With DFT-r2SCAN, we obtain for HfMnCuS₄ in Imma, no. 74 a TDDFT absorption depth at 30.4 nm of 25.0 nm, a TDDFT absorption depth at 58.4 nm of 13.0 nm, a TDDFT reflectance at 30.4 nm of 0.47 % and a TDDFT reflectance at 58.4 nm of 13.7 %.

Calculations on FeZrSi in Pnma, no. 62 with DFT-r2SCAN yield a TDDFT absorption depth at 30.4 nm of 11.0 nm, a TDDFT absorption depth at 58.4 nm of 24.6 nm, a TDDFT reflectance at 30.4 nm of 2.03 % and a TDDFT reflectance at 58.4 nm of 9.7 %.

With DFT-r2SCAN, we obtain for RaS in Fm-3m a TDDFT absorption depth at 30.4 nm of 176.8 nm, a TDDFT absorption depth at 58.4 nm of 8.4 nm, a TDDFT reflectance at 30.4 nm of 0.21 % and a TDDFT reflectance at 58.4 nm of 12.9 %.

With DFT-r2SCAN, we obtain for Ru₂NbGd in P4/mmm, no. 123 a TDDFT absorption depth at 30.4 nm of 9.4 nm, a TDDFT absorption depth at 58.4 nm of 8.0 nm, a TDDFT reflectance at 30.4 nm of 3.11 % and a TDDFT reflectance at 58.4 nm of 9.3 %.

With DFT-r2SCAN, we obtain for Al₂Zn₂S₅ in P2₁, no. 4 a TDDFT absorption depth at 30.4 nm of 99.3 nm, a TDDFT absorption depth at 58.4 nm of 21.4 nm, a TDDFT reflectance at 30.4 nm of 0.19 % and a TDDFT reflectance at 58.4 nm of 7.3 %.

Calculations on monoclinic Mo₃Gd₂O₁₂ with DFT-r2SCAN yield a TDDFT absorption depth at 30.4 nm of 15.2 nm, a TDDFT absorption depth at 58.4 nm of 10.2 nm, a TDDFT reflectance at 30.4 nm of 0.94 % and a TDDFT reflectance at 58.4 nm of 4.93 %.

Calculations on Ca3TlN in Pm-3m with DFT-r2SCAN yield a TDDFT absorption depth at 30.4 nm of 16.9 nm, a TDDFT absorption depth at 58.4 nm of 37.6 nm, a TDDFT reflectance at 30.4 nm of 1.38 % and a TDDFT reflectance at 58.4 nm of 0.50 %.

Calculations on InCr4S8 in F-43m with DFT-r2SCAN yield a TDDFT absorption depth at 30.4 nm of 82.4 nm, a TDDFT absorption depth at 58.4 nm of 11.9 nm, a TDDFT reflectance at 30.4 nm of 0.14 % and a TDDFT reflectance at 58.4 nm of 13.6 %.

With DFT-r2SCAN, we obtain for Ce₂K₂S₅ in Cmce, no. 64 a TDDFT absorption depth at 30.4 nm of 50.5 nm, a TDDFT absorption depth at 58.4 nm of 12.4 nm, a TDDFT reflectance at 30.4 nm of 0.83 % and a TDDFT reflectance at 58.4 nm of 4.9 %.